Calculated properties

## zinc molybdenum oxide ZnMo<sub>2</sub>O<sub>4</sub> in Fd-3m
r2SCAN+U results
formation energy: -1.88 eV per atom

## CuSe2O7 in C2/c
r2SCAN+U+rVV10 results
density: 4.01 g/cm³
energy above competing phases: 47 meV/atom

## holmium rhodium phosphide HoRh<sub>2</sub>P<sub>2</sub> in I4/mmm
r²SCAN results
volume: 15.3 Å³ per atom

## Nb6AgBi in Pm-3, (100) surface
r²SCAN results
remark: on the Nb side of (100), next to Nb
energy of H2O's fragments side by side in r2SCAN: -2.46 eV

## KSrCaYTe<sub>4</sub> in Imma
r2SCAN+rVV10 results
density: 4.57 g/cm³
energy above competing phases: 11 meV/atom
cohesive energy: 4.23 eV/atom

## Co3Be2Al in P-3m1, (11-21) surface, no spin
r²SCAN results
work function: 4.49 eV

## MgAl<sub>4</sub>As<sub>4</sub>Te in P2<sub>1</sub>, carriers: holes
HSE06 with spin-orbit coupling where it matters, averaged at 300 K, over all directions results
mean hole mass in HSE06: 0.62 mₑ

## scandium selenide ScSe in R3m
r²SCAN results
density: 5.03 g/cm³
energy above competing phases: 39 meV/atom
cohesive energy: 5.07 eV/atom
states at Fermi level: 0.28 per eV per atom

## Zr<sub>8</sub>GeSi<sub>7</sub> in C2
r²SCAN results
bulk modulus: 147 GPa

## Ag<sub>3</sub>BS<sub>3</sub> in R3c
HSE06 results
theoretical band gap: 1.59 eV

## SnCdCu<sub>2</sub>Po<sub>4</sub> in I-42m
r2SCAN+rVV10 results
density: 7.56 g/cm³
energy above competing phases: 88 meV/atom
cohesive energy: 2.88 eV/atom
states at Fermi level: 0.06 per eV per atom

## Ta8Mo7S in P4mm
r2SCAN+rVV10 results
depth of a free layer's highest filled level below the vacuum's: 3.95 eV
step in the vacuum level across a free layer: 0.16 eV
theoretical excess of a free layer's band gap over the crystal's: 0.00 eV
net moment of a free layer: 0 μB per nm²

## lanthanum oxide La<sub>2</sub>O<sub>3</sub> in R-3m
r²SCAN results
formation energy: -3.65 eV per atom
experimental value: La2O3 (A-type hexagonal, P-3m1): formation enthalpy -1793.7 kJ/mol

## intermetallic HfSn<sub>3</sub> in P4<sub>2</sub>/mnm
PBEsol results
bulk modulus: 70 GPa

## rock-salt MgSe
r²SCAN results
volume: 20.4 Å³ per atom

## intermetallic ScAg<sub>12</sub> in Im-3
r²SCAN results
magnetic moment: 0.00 μB per atom